DFT results

At the ωB97X-D3(BJ) level, gaseous HfCl3(Me-amd)⁺ (doublet, cation of: trichloro(N,N'-dimethylacetamidinato)hafnium) shows a zero-point energy EZP of 3.654 eV.
According to B3LYP-D4/C-PCM, the cleavage of the Si–O bond by aqueous NH2O⁻ in the Si(OSiH3)2F-OSiH3 cluster model of SiO2 (3 further explicit waters, etchant at 1 mol/L, associative path) (remark: this method missed its lab check) has an increase in Gibbs energy at 25 °C across the pair of points setting the barrier in ωB97M-V of 63.9 kJ/mol.
According to transition-state theory on PBE0-D3(BJ), the gas-phase reaction GeMe3Et → GeHMe3 + C2H4 (remark: not checked against measurements) has a log10 k∞ (s⁻¹) at 200 °C of -29.9, a log10 k∞ (s⁻¹) at 300 °C of -22.4 and a log10 k∞ (s⁻¹) at 400 °C of -17.1.
At the HSE06 (partly with r²SCAN force constants) + T-matrix and Boltzmann transport level, a La-on-Al substitution (La_Al) in aluminum nitride (neutral, 1e20 defects/cm³, 300 K, relaxation-time approximation) (remark: the same calculation in r2SCAN missed its lab check; from a small supercell, whose images affect the defect strongly) shows a phonon frequency at 50% cumulative lattice thermal conductivity of 6.7 THz and a phonon mean free path Λ corresponding to a normalized cumulative thermal conductivity of 50% of 49 nm.
According to r²SCAN+rVV10//rev-vdW-DF2, the elementary step AlI3* → AlI2* + I* at the Al/Rh-terminated (110) surface of RhAl (remark: the same calculation in rev-vdW-DF2 missed its lab check; it probably has a faster way to split; no saddle, as the path falls straight to the products; the top lies below the separated reactants or products) has a maximum energy along the proposed reaction path, relative to the adsorbed reactant of -0.15 eV and an apparent activation energy along the proposed path, relative to the reactant in the gas phase of -3.48 eV.
At the transition-state theory on r²SCAN+rVV10 level, the reaction Ru(chd)(CO)3 → Ru(chd)(CO)2* + CO* (Ru(chd)(CO)3 = tricarbonyl(1,3-cyclohexadiene)ruthenium) at a full inhibitor layer of 3-hexyne (bound by hexyne → C6H9* + ½ H2; 3.2 per nm²), less one molecule per cell, on Ru (0001), bare (1.57 nm² cell, gas at 10 Pa) (remark: not checked against measurements; from a constrained structure, not a true saddle; other bonds change too; the inhibitors move aside, over an unknown barrier; the rate leaves out the wait in a deeper state, so may be far too fast; the top may be a constrained point on the way into the layer; with estimated vibrations) shows a log₁₀ of the net reaction rate per surface site (s⁻¹) at 150 °C, side reactions ignored of -1.3, a log₁₀ of the net reaction rate per surface site (s⁻¹) at 250 °C, side reactions ignored of -1.8 and a log₁₀ of the net reaction rate per surface site (s⁻¹) at 350 °C, side reactions ignored of -2.0.
According to HSE06 on r²SCAN+rVV10 geometries, the (010) 180° DW in polar Pca21-phase HfO2 (with the tetragonal pattern reversed and the polar layers shifted by half a cell, at -1% biaxial strain across the polar axis) (remark: not checked against measurements; the cell's two walls differ; a lower form on the path isn't counted) has a domain-wall energy of 336.6 mJ/m² and a DW motion barrier for a uniform one-step displacement of the whole wall, O confined to its cation tetrahedron of 492.3 mJ/m².
At the DD-PBE0 level, N on O's site in amorphous In-Zn oxide (In:Zn = 1:3) (at an O site originally bonded to Zn at 1.96 Å, Zn at 1.96 Å, Zn at 1.99 Å, In at 2.18 Å) (remark: a learned potential made the glass; not checked against measurements, and a related check on crystals missed; one site in one model; may include the glass's own relaxation) shows a (-1/+1) CTL below the CBM of 0.94 eV and a (-1/+1) CTL above the VBM of 1.70 eV.
According to r²SCAN ΔSCF on r²SCAN+rVV10 geometries, an O atom (bonded to C and Al, and to Si of the surface) of intact adsorbed AlMe2(OiPr) on amorphous SiO2 with 4.1 Si-CH3 per nm² (coverage 0.69 per nm²) (remark: its lab check passed, but had no case like this; one small patch, and a learned potential made the glass) has an O 1s core-level binding energy (CLBE, from the surface's pre-adsorption vacuum level, aligned to one measured peak) of 537.95 eV, an oxygen 1s core-electron binding energy shift (ΔCEBE) from the same level in the substrate of 0.62 eV, an O 1s core-level shift excluding final-state screening, relative to the same line of the substrate of 0.96 eV and a final-state component of the O 1s CLS (referenced to the substrate line) of -0.34 eV.
According to r²SCAN, a C-on-O substitution (C_O) in alpha-alumina (R-3c) (charge -2) has a d_C–Al (2 nearest Al) of 1.82 Å, a k_stretch(C–Al) for the 2 nearest Al atoms of 18.5 eV/Å², a carbon–aluminum separation for the 3rd to 4th closest neighbouring aluminum atoms of 1.88 Å and a k_stretch(C–Al) for the 3rd–4th nearest Al of 12.7 eV/Å².
At the LAK on r²SCAN geometries level, an O vacancy (charge +1; the missing O was bonded to 1 In and 2 Ga; nearest metals Ga at 1.7 Å, In at 2.1 Å, Ga at 2.3 Å, Ga at 3.2 Å and Ga at 3.7 Å) in amorphous In-Ga-Zn oxide (In:Ga:Zn = 2:3:1) (remark: not checked against measurements; a learned potential made the glass; this form is never the stable one in HSE06) shows an rms width of the whole ESR spectrum from In, Ga and H hyperfine coupling of 110.6 mT, an overall ESR hyperfine broadening from In, Ga and H nuclei (standard deviation σ, single dominant nucleus excluded) of 30.9 mT and a spin participation number divided by the number of atoms in the cell (N ≈ 170) of 0.035.
At the HSE06 on r²SCAN geometries level, K interstitial in a-Al3O3N (Fermi level at mid-gap) (remark: not checked against measurements; a learned potential made the glass) shows a minimum-energy charge state q of 1 e.
At the scalar-relativistic LDA level, an isolated pair of neutral C and As atoms (lowest electronic state found, relative to the separate atoms) (remark: not checked against measurements) shows an interaction energy ΔE_int at 0.125 Å of 9433.0 eV, an interaction energy ΔE_int at 0.15 Å of 6796.5 eV, an interaction energy ΔE_int at 0.2 Å of 3863.2 eV, an interaction energy ΔE_int at 0.25 Å of 2424.9 eV, an interaction energy ΔE_int at 0.3 Å of 1643.4 eV and an interaction energy ΔE_int at 0.35 Å of 1154.0 eV.
According to r²SCAN, an O atom (bonded to 3 In and 1 Ga; 3.31 Å from the defect) at interstitial H (charge +1; as a hydroxyl; nearest metals In at 2.4 Å, In at 2.6 Å, Ga at 2.9 Å, Ga at 3.0 Å and Zn at 3.2 Å) in a-InGaZnO4 at a low density of 5.24 g/cm³ (remark: not checked against measurements; a learned potential made the glass; without the cell's charged background, about 0.2 eV higher per unit of positive charge; with the core hole its sign may differ) has an initial-state chemical shift of the O 1s binding energy from its mean in the defect-free film of 0.20 eV and an initial-state oxygen 1s core-electron binding energy minus that of the same atom without the defect of 0.08 eV.
According to harmonic transition-state theory on optB88-vdW//rev-vdW-DF2, CHCHCHCCH* dissociation into CHCHCCH* and CH* on the Al-terminated θ-CuAl2(001) surface (remark: the same calculation in rev-vdW-DF2 missed its lab check on barriers) has a log10 kf(200 °C) in s⁻¹ of 0.6, a log10 kf(300 °C) in s⁻¹ of 2.7, a log10 kf(400 °C) in s⁻¹ of 4.3 and a log10 of the reverse rate constant in s⁻¹ at 300 °C, per site at unit coverages of 2.1.
At the r²SCAN+rVV10 level, monoclinic ZrO2, space group P21/c (clamped to the polar phase's (011) plane at +1% biaxial strain, in its own lowest orientation) (remark: not checked against measurements) shows a short lattice constant of the pseudocubic cell of 5.005 Å, a length of the middle pseudocubic axis of 5.262 Å and a longest pseudocubic lattice constant of 5.323 Å.